First-principles data

Formula & Space group & System & Theory & Remark & Net moment [μB/atom] \\
\hline
Heusler AlCo$_2$Nb(110) slab & Fm$\bar{3}$m, #225 & 8.3 Å thin film & SOGGA & - & 0.1 \\
tetragonal Pd$_2$PuSi$_2$(100) slab & I4/mmm, #139 & 4.0 Å thin film & r2SCAN & not the ground state & 1.1 \\
HoIn3 & Pm-3m & - & BEEF-vdW & - & 0.9 \\
monoclinic CrNbTe$_5$(010) slab & P2$_1$/m, #11 & 9.3 Å thin film & PBEsol & - & 0.4 \\
Cr2ZnC & R-3m & (11-20) surface, 7.0 Å film & PBEsol & - & 0.4 \\
rhombohedral CrAuTe$_2$(11$\bar{2}$0) slab & R$\bar{3}$m, #166 & 5.9 Å thin film & r2SCAN & - & 0.8 \\
tetragonal AgTbTe$_2$ & P$\bar{4}$2$_1$m, #113 & - & PBEsol & not the ground state & 1.5 \\
monoclinic Mo$_2$Sm$_2$C$_3$ & C2/m, #12 & - & HSE06 & - & 1.5 \\